Computed values

1. Sn₄Sb₂TeSe [#42], neutral Sn-site vacancy (next to 2 Sb, 2 Se and 2 Te), 32-atom supercell, referenced to the pure elements: PET-OMAD-S (machine-learned potential) defect formation energy 0.66 eV
2. cubic double perovskite strontium gallium tantalate, neutral O-site vacancy, 40-atom supercell, referenced to the pure elements: r2SCAN meta-GGA defect formation energy 5.84 eV
3. Zr₂N₂O [#12], neutral N-site vacancy (5-fold site), 30-atom supercell, referenced to the pure elements: DFT (PBEsol) defect formation energy 3.50 eV
4. Ca₈PdAu₅ [#82], neutral H at an interstitial site, 28-atom supercell, referenced to the pure elements: PET-OMAD-S (machine-learned potential) defect formation energy -0.37 eV
5. Cd₂Hg₄STe₅ [#156], neutral Te-site vacancy (site 1 of 5), 36-atom supercell, referenced to the pure elements: PET-OMat-S+D3(BJ) (machine-learned potential) (remark: doubtful: the cell, or its vacuum, may be too small for this result) defect formation energy 1.14 eV
6. YCuIn5 [P4/mmm], neutral Cu-on-In antisite (12-fold site), 28-atom cell, from the pure elements: r2SCAN meta-GGA (remark: doubtful) defect formation energy 0.56 eV
7. Ti₂NbB₄ [#71], neutral Ti-site vacancy, 35-atom supercell, referenced to the pure elements: r2SCAN meta-GGA defect formation energy 5.03 eV
8. Ag₇Al₃ [#1], neutral Al-site vacancy (site 3 of 3), in the aluminum-rich limit, using a cell of 30 atoms: HSE06 hybrid DFT (remark: doubtful: it includes the strain energy of another functional's geometry) defect formation energy 0.68 eV
9. CaPdPtGe₂ [#119], neutral Ca-site vacancy, 25-atom supercell, referenced to the pure elements: SevenNet-l3i5 (machine-learned potential) defect formation energy 2.71 eV
10. CsRbMg₂Bi₂ [#99], neutral antisite Rb on the Cs sublattice, 48-atom supercell, referenced to the pure elements: MS0 (remark: doubtful: it includes the strain energy of another functional's geometry) defect formation energy 0.02 eV
11. AgAlSiTe₄ [#82], neutral Li at an interstitial site, 35-atom supercell, referenced to the pure elements: r²SCAN+rVV10 (remark: doubtful: it includes the strain energy of another functional's geometry) defect formation energy -0.11 eV
12. La₃ScSn₁₂ [#123], neutral C at an interstitial site, 32-atom supercell, referenced to the pure elements: PET-OMAD-S (machine-learned potential) defect formation energy 2.11 eV
13. AgCuHgSnTe4 [I-4], neutral Hg vacancy, 32-atom cell, from the pure elements: DFT-LDA (remark: doubtful: it includes the strain energy of another functional's geometry) defect formation energy 1.76 eV
14. Zr₂Te [#12], neutral Te-site vacancy (site 2 of 2), in the zirconium-rich limit, using a cell of 36 atoms: r²SCAN+SOC (remark: doubtful: it includes the strain energy of another functional's geometry) defect formation energy 1.46 eV
15. braggite PdPt₃S₄, neutral Pt-site vacancy (site 1 of 2), 32-atom supercell, referenced to the pure elements: r²SCAN+SOC defect formation energy 2.17 eV
16. La₂Cu₃ZnAl₄ [#115], neutral antisite Zn on the Cu sublattice (4-fold site), 30-atom supercell, referenced to the pure elements: DFT (PBEsol) defect formation energy -0.27 eV
17. Y₈C₄Bi [#12], neutral Y-site vacancy (site 2 of 4), 26-atom supercell, referenced to the pure elements: r2SCAN meta-GGA defect formation energy 2.69 eV
18. TiSiC₂ [#115], neutral Si-site vacancy, 32-atom supercell, referenced to the pure elements: r2SCAN meta-GGA defect formation energy 7.59 eV
19. InAlPSb [Pmm2], neutral Sb-on-P antisite (site 2 of 3), 24-atom cell, from the pure elements: HSE06 hybrid DFT (remark: doubtful: it includes the strain energy of another functional's geometry) defect formation energy 0.61 eV
20. Pt9NiSi5 [I-4m2], neutral Si vacancy (site 1 of 3), 30-atom cell, from the pure elements: r2SCAN meta-GGA defect formation energy 2.46 eV
21. Mg₃RhAl₃Si₂ [#157], neutral antisite Mg on the Al sublattice, 54-atom supercell, referenced to the pure elements: SCAN (remark: doubtful: it includes the strain energy of another functional's geometry) defect formation energy 0.59 eV
22. Zn₈S₅SeTe₂ [#156], neutral S-site vacancy (site 5 of 5), 64-atom supercell, referenced to the pure elements: DFT (PBEsol) defect formation energy 3.61 eV
23. InGa₅TeSe₅, neutral Ga-site vacancy (site 4 of 5) in a sheet, 36-atom supercell, referenced to the pure elements: DFT-LDA (remark: doubtful: it includes the strain energy of another functional's geometry) defect formation energy 3.18 eV
24. TcF2Cl2 [Cmmm], neutral Tc-on-Cl antisite, 30-atom cell, from the pure elements: optB88-vdW (remark: doubtful: it includes the strain energy of another functional's geometry) defect formation energy 2.98 eV
25. Ti₄C₂SbP [#187], neutral P-site vacancy, 32-atom supercell, referenced to the pure elements: SevenNet-l3i5 (machine-learned potential) defect formation energy 1.89 eV
26. SrAuZn2Sn [I4mm], neutral Sr vacancy, 25-atom cell, from the pure elements: vdW-DF-cx (remark: doubtful: it includes the strain energy of another functional's geometry) defect formation energy 3.56 eV
27. Ti₂MnPt₂PdAl₂ [#115], neutral Pt-site vacancy (next to 4 Al, 4 Pd and 4 Ti), 32-atom supercell, referenced to the pure elements: r2SCAN meta-GGA (remark: doubtful: it includes the strain energy of another functional's geometry) defect formation energy 2.17 eV
28. AgAl2Te4 [P-42m], neutral N interstitial, 28-atom cell, from the pure elements: mBEEF (remark: doubtful: it includes the strain energy of another functional's geometry) defect formation energy 0.61 eV
29. MoSeTe [P-3m1], neutral Te vacancy (site 2 of 2), 36-atom cell, from the pure elements: rVV10 defect formation energy 2.09 eV
30. ZrV3Mo2N6 [P3m1], neutral C interstitial, 48-atom cell, from the pure elements: HSE06 hybrid DFT (remark: doubtful: it includes the strain energy of another functional's geometry) defect formation energy 3.92 eV
31. BaPt3Cu2 [P6/mmm], neutral H interstitial, 36-atom cell, from the pure elements: DFT (PBEsol) defect formation energy 0.02 eV
32. Zn₄STe₃ [#1], neutral S-site vacancy, 32-atom supercell, referenced to the pure elements: r2SCAN meta-GGA defect formation energy 3.65 eV